| compound | space group | system | theory | remark | result |
|---|---|---|---|---|---|
| H interstitial defect in a low-density amorphous InGaZnO₄ network (5.24 g cm⁻³) | - | 168-atom sample no. 4, Fermi level at the conduction band minimum, against ½H2 | DFT-HSE06 | a learned potential made the glass; not checked against measurements | min. E_f over sites (charge state +1) -0.95 eV; minimum formation energy across sites in the -1 charge state, excluding non-hydride configurations at -1 0.41 eV; formation energy of a hydroxyl with two nearby trapped electrons at the most stable site in charge state -1 -0.40 eV |
| bare GaN (10-10) substrate | - | C atom (in C2H5O; bonded to 3 H and C) of reacted EtOH (split into C2H5O (on Ga) and H (on N)), coverage 1.01 per nm² | HSE06 ΔSCF on r2SCAN+rVV10 geometries | its lab check passed, but had no case like this; other products may be lower | C 1s binding energy (referenced to the vacuum level of the adsorbate-free surface, calibrated to one measured line) 289.43 eV |
| a-InGaZnO (In:Ga:Zn = 5:1:6) | - | O atom (bonded to 1 In and 3 Zn; 3.87 Å from the defect) at an O vacancy holding two H (charge +2; as one H on metal and a hydroxyl; the missing O was bonded to 2 In and 1 Ga; nearest metals Ga at 1.7 Å, In at 2.1 Å, Zn at 3.2 Å, In at 3.3 Å and Zn at 3.4 Å) | DFT-r2SCAN | such values missed their lab check; a learned potential made the glass | C_Q(¹⁷O) 3.09 MHz; asymmetry parameter η of the electric field gradient tensor 0.46 |
| aqueous-phase ligand substitution [Zn(H₂O)₆]²⁺ + C₆H₄NO₂⁻ → [Zn(C₆H₄NO₂)(H₂O)₄]⁺ + 2 H₂O | - | ligand, in any protonation state: picolinate | DLPNO-CCSD(T)/CBS//B3LYP-D4 plus ωB97M-V/SMD solvation with no outer waters | the same calculation in ωB97M-V/SMD missed its lab check; the method's mean absolute error on like measurements is 9.5 log units | log10 of the stability constant at 25 °C 12.7 |
| AlN (wurtzite), Sc content 41.7% of cation sites | - | (0001) film at 0% biaxial strain, one quasi-random Al28Sc20N48 cell | DFT (LDA) | not checked against measurements | v_L along c at constant D 7.99 km/s |
| borophosphosilicate glass with three B and two P to 14 Si (modelled as Si28B6P4O75) | - | reaction Si-O + H2 → Si-H + H-O of one molecule with one Si-O bond, at one 1.62 Å bond picked for a low product, with the attacked Si bonded to 4 O, and the leaving O to 1 B and 1 Si at an angle of 121° to the bond | r2SCAN+rVV10 | this method missed its lab check on reaction energies; the glass is a bond-switching model; other bonds change too; includes a lasting rearrangement of the glass | Δ_rE relative to the infinitely separated molecule and glass, negative if exoergic 0.49 eV |
| the reaction Ta((CH3)3CN)(N(CH3)2)(NH2)* → Ta((CH3)3CN)(NH2)* + N(CH3)2* on N-terminated ε-TaN(10-11) | - | - | rev-vdW-DF2 | - | length of the breaking Ta-N bond in the transition state 3.02 angstrom; TS imaginary mode frequency with a frozen slab (absolute value) 72 cm⁻¹; total net Bader charge of the adsorbed species in the TS geometry -0.14 e; zero-point energy correction to the forward activation energy -0.02 eV |
| bare NiAl(110) | - | O atom (bonded to N, and to Al of the surface) of intact adsorbed Co(CO)3(NO), coverage 1.08 per nm² | PBEsol ΔSCF on r2SCAN+rVV10 geometries | its lab check passed, but had no case like this | BE(O 1s) relative to the Fermi edge with single-line experimental calibration 530.54 eV |
| the gas-phase reaction WCl5 + SiH3OSiOSiH3 → W(SiCl(OSiH3)2)Cl4 | - | second reactant: a molecular model of a twofold Si, which is a silylene; surface modeled: silica | collision theory for hard spheres 5 Å across | not checked against measurements; no saddle was found, and the real rate may be far lower | log10 rate constant (upper bound, cm3 molecule-1 s-1, 100 °C, high-P limit) -9.6; log10 rate constant (upper bound, cm3 molecule-1 s-1, 200 °C, high-P limit) -9.6; log10 rate constant (upper bound, cm3 molecule-1 s-1, 300 °C, high-P limit) -9.5; log10 rate constant (upper bound, cm3 molecule-1 s-1, 400 °C, high-P limit) -9.5 |
| a-InGaZnO (In:Ga:Zn = 1:2:1) | - | O atom (bonded to 2 Ga and 1 Zn at 1.84 to 1.98 Å), defect-free, quenched sample 2 | DFT-r2SCAN | such values missed their lab check; a learned potential made the glass | C_Q(¹⁷O) 5.20 MHz; asymmetry parameter η of the electric field gradient tensor 0.64 |
| gas-phase dissociation SiH3(iPr) → SiH2(iPr) + H | - | - | ωB97M-V//ωB97X-D3(BJ) | not checked against measurements | bond dissociation energy at 0 K 3.96 eV |
| cubic AlMo₃ | Pm-3n | hop of a host Mo atom into an adjacent Mo vacancy, 3.03 Å jump with fractional vector -0.25, 0.5, -0.25 | RPBE | not checked against measurements | migration energy E_m 3.22 eV |
| SiO₂ (amorphous, 4.1 surface OH per nm²) | - | C atom (in C3H9OSi; bonded to 3 H and O) of the adsorbed product of the step O-H* + SiMe3(OMe) → O-SiMe2(OMe)* + CH4, coverage 0.69 per nm² | PBEsol ΔSCF on r2SCAN+rVV10 geometries | not checked against measurements; one small patch, and a learned potential made the glass; the surface is metastable, as it has a lower form; the product may have lower forms | core-level C 1s binding-energy shift (relative to C bonded to 3 H and O in gaseous SiMe3(OMe)) 0.01 eV |
| a-InGaZnO (In:Ga:Zn = 3:1:2) | - | Ga atom (bonded to 5 O; 2.44 Å from the defect) at interstitial H (charge -1; as a hydroxyl; nearest metals Ga at 2.4 Å, In at 2.6 Å, Zn at 2.7 Å, In at 2.7 Å and In at 2.9 Å) | DFT-r2SCAN | not checked against measurements; a learned potential made the glass; metals trap two of the electrons, and in HSE06 such forms are almost never as stable as charge +1; includes a lasting rearrangement of the glass; without the cell's charged background, about 0.2 eV higher per unit of positive charge; with the core hole its sign may differ | initial-state Ga 1s binding energy relative to the average for gallium in the defect-free film -0.16 eV; Ga 1s BE shift (initial state only, same atom, defective minus pristine) 0.03 eV |
| the third intermediate in the aqueous oxidation of the Si-Si bond of SiH(SiH3)F-SiH3 (a cluster model of silicon) by HO2⁻ | - | 3 further explicit waters, etchant at 1 mol/L, multistep oxidation; at this point: adduct | B3LYP-D4/C-PCM | - | Si-Si bond distance (bond to the leaving group) 2.365 angstrom; Si–O bond distance (new bond) 1.871 angstrom; angle between the newly bound group and the leaving group at the reaction center 87 degrees |
| third intermediate in the aqueous cleavage of the Si-O bond of Si(OH)3-OSiH3 (a cluster model of SiO2) by water (helped by HF) | - | 3 further explicit waters, etchant at 1 mol/L, associative path; at this point: adduct | B3LYP-D4/C-PCM | - | r(Si–O_leaving) 1.994 angstrom |
| a-HfO₂ on a-Al₂O₃ | - | O atom (bonded to 2 Hf at 1.93 to 1.94 Å with an angle of 154°; 5.7 Å from the defect's centre; 4.7 Å into the amorphous HfO2 from the interface) at an O vacancy (charge -1; spin moment 1 μB; 1.7 Å into the amorphous HfO2 from the interface) in a stack | HSE06 ΔSCF | atoms' shifts narrowly missed their lab check; one small model of the interface; the mean of any spin-split line; includes a wider rearrangement of the stack | ΔBE (O 1s, same atom, with defect minus without) 0.14 eV |
| O in place of N at the 180° domain wall on (21-30) in wurtzite AlN | - | an IDB* with a kink every 2½ cells, whose step moves those kinks, charge +1, one defect per 123 Å² of wall | HSE06 on r2SCAN+rVV10 geometries | not checked against measurements; uncorrected for its images' field, which can attract the wall | domain-wall binding energy of the defect (positive = bound) 0.146 eV; magnitude of ΔE between the domains on either side of the wall 0.000 eV |
| Al₂O₃ (amorphous) | - | reaction Al-O + H2O → Al-OH + H-O of one molecule with one Al-O bond, at one 1.95 Å bond picked as typical, with the attacked Al bonded to 5 O, and the leaving O to 3 Al at angles of 98° and 121° to the bond | rev-vdW-DF2 on r2SCAN+rVV10 geometries | barely checked against measurements; a learned potential made the glass; other bonds change too; probably about 0.2 eV too low, to judge by coupled cluster on molecules; the search is unsure in glasses with a metal; includes a lasting rearrangement of the glass | saddle-point energy (isolated molecule + pristine glass taken as zero) 2.48 eV |
| Ru(0001) with an adatom | - | reaction Ru* + HCOOH(g) → Ru(HCOO)(g) + 0.5 H2(g) at the added Ru atom (originally bonded to 3 Ru), 1.57 nm² cell | RPBE//r2SCAN+rVV10 | not checked against measurements; its electronic state is in doubt | total reaction energy per atom removed 3.52 eV |
| gas-phase reaction Al(OtBu)3 + H2S → Al(OtBu)2(SH) + tBuOH | - | - | r2SCAN-D4//PBE0-D3(BJ) | not checked against measurements; the saddle lies below the separated products; the reactants first form a complex; the barrier from the reactants' complex may be much higher | apparent enthalpy barrier of the single step at 298 K, relative to infinitely separated reactants -40.6 kJ mol⁻¹ |
| loss of O⁻ from MoO₂H on gas-phase electron attachment to leave neutral Mo(O)H | - | - | PBE0-D3(BJ)//ωB97X-D3(BJ) | not checked against measurements | thermodynamic energy threshold E_thr at 0 K 4.88 eV |
| gaseous SnMe3(GeH3)⁻ | - | doublet, anion of: (germyl)trimethyltin | ωB97X-D3(BJ) | the ion is at best metastable | Hirshfeld charge q(Sn) 0.21 e; lowest Hirshfeld charge on a single methyl ligand -0.28 e; highest Hirshfeld charge on any one methyl ligand -0.24 e; Hirshfeld charge on the germyl ligand -0.45 e; Sn Hirshfeld spin population 0.40; lowest methyl ligand spin population (Hirshfeld) 0.01 |
| fluorine diffusion along the Σ5 (210)[001] symmetric tilt grain boundary in fcc aluminum | - | - | RPBE | the same calculation in r2SCAN missed its lab check | activation energy for diffusion along [001] (including any defect formation energy) 0.31 eV; activation energy for diffusion along [1-20] (including any defect formation energy) 0.48 eV; activation energy in the easiest direction minus the bulk value -0.40 eV; ΔQ + E_seg for the direction of lowest activation energy, with ΔQ = Q_gb − Q_bulk -1.03 eV |